Calculated properties

CaMg3F8 in Immm, #71 by DFT (PBEsol) → Debye temperature from elastic constants 511.1 K
Ti3Ir2CoIn2Al in Amm2, #38 by MACE-MPA-0 (machine-learned potential) → Debye temperature from elastic constants 318.0 K
Hf2PdSi2 in C2/m by DFT (PBEsol) → Debye temperature from elastic constants 372.7 K
BaSrGe4Sb4 in P2/m by r2SCAN meta-GGA → Debye temperature from elastic constants 211.8 K
Zr2In in Cmcm, #63 by DFT (PBEsol) → Debye temperature from elastic constants 308.6 K
ordered FrBr0.8I0.2 in Immm, #71 by DFT (PBEsol) → Debye temperature from elastic constants 89.14 K
KCdFBr2 in P21/m, #11 by SevenNet-0+D3(BJ) (machine-learned potential) → Debye temperature from elastic constants 111.4 K
In3Al4P2As5 in Cm by MACE-MPA-0 (machine-learned potential) → Debye temperature from elastic constants 299.2 K